Calculated properties

Q: What does r²SCAN + T-matrix and Boltzmann transport give for the Ni interstitial (Ni_{i}) in 4H-carborundum [P63mc, hexagonal] (4H polytype, neutral charge state, defect concentration 1 × 10²⁰ cm⁻³) (remark: this method missed its lab check)?
A: The mean inverse phonon lifetime at 2 THz from defect-induced force-constant changes alone is 0.076 ns⁻¹, the mean inverse phonon lifetime at 3 THz from defect-induced force-constant changes alone is 0.42 ns⁻¹, the mean inverse phonon lifetime at 4 THz from defect-induced force-constant changes alone is 1.5 ns⁻¹, the mean inverse phonon lifetime at 6 THz from defect-induced force-constant changes alone is 9.8 ns⁻¹, the mean inverse phonon lifetime at 8 THz from defect-induced force-constant changes alone is 44 ns⁻¹ and the mean inverse phonon lifetime at 12 THz from defect-induced force-constant changes alone is 56 ns⁻¹.